formula  system  functional  ionisation energy [eV]
KBaBi  (11-20)-oriented film, thickness ≈ 12 Å  r²SCAN  2.49